DFT results

We ran HSE06 with spin-orbit coupling on SnPo (space group Pnma, No. 62) and found that its band gap by HSE06 with spin-orbit coupling is 0.00 eV, its inversion energy by HSE06 (negative if inverted) is 0.22 eV and its topological band gap by HSE06 is 0.00 eV.
We ran HSE06 with spin-orbit coupling on lead monosulfide (space group P6_3/mmc, No. 194) and found that its band gap by HSE06 with spin-orbit coupling is 0.04 eV, its inversion energy by HSE06 (negative if inverted) is -0.04 eV and its topological band gap by HSE06 is 0.04 eV.
We ran HSE06 with spin-orbit coupling on Mg3PbO (space group Pm-3m) and found that its band gap by HSE06 with spin-orbit coupling is 0.00 eV, its inversion energy by HSE06 (negative if inverted) is -0.75 eV and its topological band gap by HSE06 is 0.00 eV.
When CsHgSb (space group P6_3/mmc, No. 194) is calculated with HSE06 with spin-orbit coupling, the band gap by HSE06 with spin-orbit coupling is 0.36 eV and the topological band gap by HSE06 is 0.36 eV.
We ran HSE06 with spin-orbit coupling on PdO2 (space group P42/mnm) and found that its band gap by HSE06 with spin-orbit coupling is 0.45 eV, its inversion energy by HSE06 (negative if inverted) is 0.54 eV and its topological band gap by HSE06 is 0.00 eV.
When CsNa2Au3Bi2 (space group P-3m1, No. 164) is calculated with HSE06 with spin-orbit coupling, the band gap by HSE06 with spin-orbit coupling is 0.00 eV, the inversion energy by HSE06 (negative if inverted) is -0.37 eV and the topological band gap by HSE06 is 0.00 eV.
We ran HSE06 with spin-orbit coupling on TaSeS2 (space group P2_1/m, No. 11) and found that its band gap by HSE06 with spin-orbit coupling is 0.00 eV and its topological band gap by HSE06 is 0.00 eV.
When CaBi2Cl2 (space group R-3m) is calculated with HSE06 with spin-orbit coupling, the band gap by HSE06 with spin-orbit coupling is 0.60 eV and the topological band gap by HSE06 is 0.60 eV.
When ThGeTe (space group I4/mmm) is calculated with HSE06 with spin-orbit coupling, the band gap by HSE06 with spin-orbit coupling is 0.00 eV, the inversion energy by HSE06 (negative if inverted) is -0.09 eV and the topological band gap by HSE06 is 0.00 eV.
We ran HSE06 with spin-orbit coupling on CaPb2As2 (space group R-3m) and found that its band gap by HSE06 with spin-orbit coupling is 0.08 eV, its inversion energy by HSE06 (negative if inverted) is -0.35 eV and its topological band gap by HSE06 is 0.08 eV.
When Ba3SiO (space group Pm-3m) is calculated with HSE06 with spin-orbit coupling, the band gap by HSE06 with spin-orbit coupling is 0.00 eV and the inversion energy by HSE06 (negative if inverted) is -0.23 eV.
We ran HSE06 with spin-orbit coupling on KHgSb (space group P6_3/mmc, No. 194) and found that its band gap by HSE06 with spin-orbit coupling is 0.25 eV and its topological band gap by HSE06 is 0.25 eV.
We ran HSE06 with spin-orbit coupling on Ca2AuN (space group Cmcm, No. 63) and found that its band gap by HSE06 with spin-orbit coupling is 0.00 eV, its inversion energy by HSE06 (negative if inverted) is 1.77 eV and its topological band gap by HSE06 is 0.00 eV.
When CsHgAs (space group P6_3/mmc, No. 194) is calculated with HSE06 with spin-orbit coupling, the band gap by HSE06 with spin-orbit coupling is 0.19 eV and the topological band gap by HSE06 is 0.19 eV.
We ran HSE06 with spin-orbit coupling on SrAg4As2 (space group R-3m, No. 166) and found that its band gap by HSE06 with spin-orbit coupling is 0.00 eV, its inversion energy by HSE06 (negative if inverted) is -0.52 eV and its topological band gap by HSE06 is 0.00 eV.
We ran HSE06 with spin-orbit coupling on LuPtAs (space group F-43m, No. 216) and found that its band gap by HSE06 with spin-orbit coupling is 0.25 eV, its inversion energy by HSE06 (negative if inverted) is -1.22 eV and its topological band gap by HSE06 is 0.25 eV.
When Os2VGa (space group Fm-3m, No. 225) is calculated with HSE06 with spin-orbit coupling, the band gap by HSE06 with spin-orbit coupling is 0.00 eV and the inversion energy by HSE06 (negative if inverted) is 0.28 eV.